DFT-PBE run on Zn3Si2GeN6 (P31m), +1.6% axial strain along [11-20] at fixed cross-section finished: average nearest-neighbor distance ⟨d_NN⟩ = 1.817 Å, minimum distance from Ge to its nearest neighbors = 1.788 Å, longest Ge–neighbour distance in the first coordination sphere = 1.788 Å
DFT-PBE run on CuAl (P3m1), same cell size and shape as AgAl finished: average nearest-neighbor distance ⟨d_NN⟩ = 2.727 Å, average of the 12 shortest interatomic distances from the Cu site = 2.853 Å
r2SCAN+rVV10 run on Sr2BiTaO6 (Pmm2), on the lattice of Ca2BiTaO6 finished: average nearest-neighbor distance ⟨d_NN⟩ = 2.080 Å, average of the 6 shortest interatomic distances from the Sr site = 2.644 Å
DFT (r2SCAN) run on 8H-ZnS, (0001) plane strained biaxially by +2.4%, remaining dimensions unchanged finished: average nearest-neighbor distance ⟨d_NN⟩ = 2.357 Å, minimum distance from Zn to its nearest neighbors = 2.356 Å, longest Zn–neighbour distance in the first coordination sphere = 2.377 Å